## Al4 F3 N3(100) surface in C2, 16.2 Å thin film
PBE+D3(BJ) results
CBM depth below vacuum: 3.08 eV

## Al1 As3 Ga2, (112̄0)-oriented slab, ~8 Å thick ({110} of the parent cubic lattice)
r²SCAN results
CBM depth below vacuum: 4.05 eV

## CdSnP2 in R3m, (11-20) surface, 4.2 Å film
PBE results
CBM depth below vacuum: 4.17 eV
expt.: CdSnP2 (chalcopyrite, I-42d): electron affinity 4.41 eV

## Sb2Ge3O9, Si substituting for Ge in a sheet, 1 in 6
HSE06@PBE results
CBM depth below vacuum: 1.77 eV

## BiTeCl in P63mc, sheet, 3 layers
PBE+D3(BJ) results
remark: doubtful
CBM depth below vacuum: 6.55 eV

## Bi2 In1 S2 Sb1 Te4 in Pm, two-dimensional structure, 2-layer slab
PBE+D3(BJ) results
remark: doubtful
CBM depth below vacuum: 4.38 eV

## Ca1 Cl2 in R3̄m, two-dimensional structure, 3-layer slab
LDA results
CBM depth below vacuum: 2.77 eV

## ordered Sn₀.₅Ge₀.₅S₂ in P2/m, two-dimensional structure, 3-layer slab
PBE0@PBE results
CBM depth below vacuum: 5.08 eV

## ordered W₀.₅Mo₀.₅S₂ in Pmmn, two-dimensional structure, 2-layer slab
LDA results
CBM depth below vacuum: 4.41 eV

## As3 Ga1 In2(112̄0) surface in P3m1, 6.4 Å thin film
PBE results
CBM depth below vacuum: 4.44 eV

## In1 P1, (110)-oriented slab, ~8 Å thick, outermost P replaced by Bi
PBE results
CBM depth below vacuum: 3.34 eV

## Sb4AsPS4 in Cm, (010) surface, 3.9 Å film
PBEsol results
CBM depth below vacuum: 4.06 eV

## ordered Sc₀.₅Ga₀.₅N(101̄0) surface in R3̄m, 5.4 Å thin film
HSE03 results
remark: doubtful: the cells may differ in a second way, such as a distortion that only some of them made, so their differences needn't come from the stated change
CBM depth below vacuum: 2.45 eV

## GeSi3 in Pmma, (110) surface, 4.1 Å film, hydrogen-capped
r²SCAN results
CBM depth below vacuum: 3.02 eV

## B1 N1, two-dimensional structure
r²SCAN results
CBM depth below vacuum: 0.81 eV

## Ga1 O3 Sc1(100) surface in C2/m, 18.8 Å thin film
PBEsol results
CBM depth below vacuum: 3.00 eV

## Al6 S1 Se2 Te3, two-dimensional structure
HSEsol results
remark: doubtful
CBM depth below vacuum: 3.60 eV

## ordered SnSe₀.₅Te₀.₅ in P2₁/m, two-dimensional structure, 1-layer
rev-vdW-DF2 results
CBM depth below vacuum: 3.58 eV

## Cl2 Cu2 P2 W1, two-dimensional structure
PW91 results
remark: doubtful
CBM depth below vacuum: 3.77 eV

## PbCO3, (010) film, about 8 Å thick
PW91 results
CBM depth below vacuum: 3.09 eV

## half-Heusler TiCoSb(110) surface in F4̄3m, 10.4 Å thin film
PBE results
CBM depth below vacuum: 4.09 eV

## O4 Sn1 Zr1, two-dimensional structure
HSE06 results
CBM depth below vacuum: 4.84 eV

## 2H-WSSe in P63mc, sheet, 1 layer
LDA results
remark: doubtful
CBM depth below vacuum: 3.49 eV

## monoclinic HfO₂(001) surface in P2₁/c, 5.2 Å thin film
LDA results
CBM depth below vacuum: 3.30 eV
expt.: HfO2 (phase not stated): electron affinity 2.5 eV

## ordered Ga₀.₈Al₀.₂As(010) surface in Cm, 8.2 Å thin film
HSE06@PBE results
CBM depth below vacuum: 3.73 eV

## O2 Si1(100) surface in Pna2₁, 5.1 Å thin film
HSE06@PBE results
CBM depth below vacuum: 2.26 eV
expt.: O2 Si1 (phase not stated): electron affinity 0.9 eV

## Sb2 Se1 Te2, two-dimensional structure
PBEsol results
remark: doubtful
CBM depth below vacuum: 4.66 eV

## As1 In3 Sb2(100) surface in I4̄m2, 9.2 Å thin film
LAK results
CBM depth below vacuum: 3.91 eV

## ordered Hg₀.₂₅Zn₀.₇₅S(010) surface in Cm, 9.6 Å thin film
PBEsol results
CBM depth below vacuum: 4.11 eV

## P2 Pd3 S8 in P3̄m1, two-dimensional structure, 1-layer
LDA results
CBM depth below vacuum: 4.64 eV

## F6 Li2 Sn1(101̄0) surface in P3̄1m, 17.5 Å thin film
PBE results
CBM depth below vacuum: 3.78 eV

## anatase TiO₂(110) surface, 6.7 Å thin film
PBE results
CBM depth below vacuum: 4.35 eV
expt.: TiO2 (anatase, I41/amd): electron affinity 4.1 eV (conduction band minimum relative to vacuum)